- TiVCP in P63mc: r2SCAN elastic constant C11 373 GPa, elastic constant C12 108 GPa, elastic constant C13 143 GPa, elastic constant C33 411 GPa, elastic constant C44 207 GPa
- Li₂TeS₃ in P2₁/c, no. 14: r2SCAN elastic constant C11 56.4 GPa, elastic constant C12 13.1 GPa, elastic constant C13 12.9 GPa, elastic constant C22 51.5 GPa, elastic constant C23 12.8 GPa, elastic constant C33 49.3 GPa
- ThCoGa in P6̄2m, no. 189: r2SCAN elastic constant C11 163 GPa, elastic constant C12 76.8 GPa, elastic constant C13 101 GPa, elastic constant C33 195 GPa, elastic constant C44 54.1 GPa
- Pd₂Pt₃In in Fddd, no. 70: r2SCAN elastic constant C11 272 GPa, elastic constant C12 190 GPa, elastic constant C13 149 GPa, elastic constant C22 265 GPa, elastic constant C23 176 GPa, elastic constant C33 309 GPa
- CuPd3F9 in Cc: r2SCAN elastic constant C44 11.6 GPa, elastic constant C55 17.8 GPa, elastic constant C66 9.9 GPa, elastic constant C15 2.1 GPa, elastic constant C25 -0.4 GPa, elastic constant C35 9.1 GPa
- double perovskite La₂NiIrO₆: r2SCAN+U elastic constant C46 1.4 GPa
- BaZr₄S₈ in R3̄m, no. 166: r2SCAN+rVV10 elastic constant C11 118 GPa, elastic constant C12 27.8 GPa, elastic constant C13 18.6 GPa, elastic constant C33 53.1 GPa, elastic constant C44 17.1 GPa, elastic constant C14 -7.1 GPa
- Rb₃CuS₂ in R3̄c, no. 167: r2SCAN+rVV10 elastic constant C11 30.1 GPa, elastic constant C12 16.4 GPa, elastic constant C13 15.2 GPa, elastic constant C33 38.7 GPa, elastic constant C44 5.9 GPa, elastic constant C14 0.2 GPa
- Pd₃Al₇ in Im3̄m, no. 229: r2SCAN elastic constant C11 219 GPa, elastic constant C12 68.9 GPa, elastic constant C44 49.1 GPa
- Ba7Ag(BO3)6 in P-1: r2SCAN elastic constant C44 26.6 GPa, elastic constant C55 31.6 GPa, elastic constant C66 28.7 GPa, elastic constant C14 4.2 GPa, elastic constant C15 5.2 GPa, elastic constant C16 1.1 GPa
- Tb₅NiPb₃ in P6₃/mcm, no. 193: r2SCAN elastic constant C11 126 GPa, elastic constant C12 48.2 GPa, elastic constant C13 37.8 GPa, elastic constant C33 84.4 GPa, elastic constant C44 33.8 GPa
- Cu₂GeSiTe₄ in Fmm2, no. 42: r2SCAN+rVV10 elastic constant C11 65.3 GPa, elastic constant C12 33.7 GPa, elastic constant C13 27.6 GPa, elastic constant C22 114 GPa, elastic constant C23 47.7 GPa, elastic constant C33 46.0 GPa